{"compound": "a shorted capacitor of polar (Pca21) Hf0.5Zr0.5O2 (001) between Mo(110) electrodes", "system": "8 cation planes thick, ordered alloy, bcc Mo strained to fit the film, abrupt single-domain model, polarization counted from cubic fluorite, with Zn in place of all the outermost cations and 1 O removed for each outermost cation at its top interface, polarized away from the top interface, at the interface that the polarization points away from", "method": "r²SCAN+rVV10", "remark": "not checked against measurements; the film reconstructed here", "number of contacts per unit area between film O and electrode Mo atoms [per nm²]": 13.9, "smallest interatomic separation between film-side O and electrode-side Mo [Å]": 2.02, "average length of interfacial contacts between O atoms of the film and Mo atoms of the electrode [Å]": 2.09, "number of contacts per unit area between film Zn and electrode Mo atoms [per nm²]": 22.7, "smallest interatomic separation between film-side Zn and electrode-side Mo [Å]": 2.58, "average length of interfacial contacts between Zn atoms of the film and Mo atoms of the electrode [Å]": 2.80}
{"compound": "a shorted capacitor of polar (Pca21) HfO2 (001) between Mo(110) electrodes", "system": "10 cation planes thick, bcc Mo strained to fit the film, abrupt single-domain model, polarization counted from cubic fluorite, at the interface that the polarization points away from", "method": "r²SCAN+rVV10", "remark": "not checked against measurements", "number of contacts per unit area between film O and electrode Mo atoms [per nm²]": 19.1, "smallest interatomic separation between film-side O and electrode-side Mo [Å]": 2.06, "average length of interfacial contacts between O atoms of the film and Mo atoms of the electrode [Å]": 2.19, "number of contacts per unit area between film Hf and electrode Mo atoms [per nm²]": 28.0, "smallest interatomic separation between film-side Hf and electrode-side Mo [Å]": 2.94, "average length of interfacial contacts between Hf atoms of the film and Mo atoms of the electrode [Å]": 3.43}